Calculated properties

1. Hf₂SnS₃Se₃ [P3m1], substitutional Pb on the Sn site, 1 out of 4: rVV10 substitution energy 1.14 eV
2. AuAgCuIn [P3m1], (11-20) surface, 6.0 Å film: DFT (PBEsol) work function 4.52 eV
3. La₄PtNi₃ [Pmm2]: optB88-vdW (remark: doubtful: it includes the strain energy of another functional's geometry) energy of formation -0.61 eV per atom
4. betaII-lithium manganese orthosilicate, neutral O monovacancy (site 3 of 3), 32-atom simulation cell: HSE06 hybrid DFT (remark: doubtful: a label or description may not fit the structure that was computed) mean outward shift of the defect site's first shell of neighbours -0.129 Å
5. BaAu₃Si [I4mm], substitutional Zn on the Au site (9-fold site), 1 out of 15: r2SCAN meta-GGA substitution energy 0.35 eV
6. Ag₂GeTe₃ [Cmc2₁], (010) facet, thickness t = 3.8 Å: HSE06 hybrid DFT surface energy 0.16 J/m²
7. cubic FeV₂O₄, substitutional Cd on the vanadium site, 1 out of 8: HISS net spin moment of the cell 3 μB, largest spin moment on one atom 3.996 μB
8. W₂Ru₄IrPt [Amm2]: DFT (PBEsol) energy of formation -0.25 eV per atom